DFT results

The (10-10) surface of wurtzite ZnTe (P63mc) (14.8 Å film) was studied in PBE+D3(BJ), where its electron affinity (EA) equals 3.16 eV. Experiment gives ZnTe (zincblende, F-43m) an electron affinity of 3.53 eV. Within DFT-r2SCAN, the (100) surface plane of ordered In0.6Al0.4As0.4Sb0.6 (No. 44) (6.7 Å thin film) (remark: doubtful: it includes the strain energy of another functional's geometry) is found to have a surface energy σ of 0.58 J/m2. Within revTPSS, a N substitutional on O (N(O)) (site 3 of 5) in titanium dioxide (No. 5) (substitution level 1/16) is found to have a total spin moment per cell of 1 μB and a largest on-site spin moment of 0.541 μB. The (100) surface plane of NiAl5 (No. 65) (3.9 Å thin film) was studied in DFT-PBE, where its workfunction equals 4.31 eV. Within Tersoff (force field), the (110) surface of zinc-blende GaAs (F-43m) (22.0 Å film) is found to have a surface energy σ of 0.92 J/m2. Measurements on the (110) surface of GaAs (F-43m) find a surface energy of 0.87 J/m² ((110) face, fracture energy, fracture experiments). FeB-type TiSi (Pnma) was studied in DFT-PBEsol, where its atomic volume equals 14.5 Å3/atom. Within DFT-PBE, a neutral H interstitial in Ni3Si (Pm-3m) (32-atom cell) is found to have a density of states within about 0.4 eV of the Fermi energy of 0.484 states/eV per atom. Within PET-OMAD-S+D3(BJ) (machine-learned potential), LGSe (No. 160) (remark: without LO-TO splitting) is found to have a maximum zone-center phonon frequency (no LO-TO splitting) of 464 1/cm.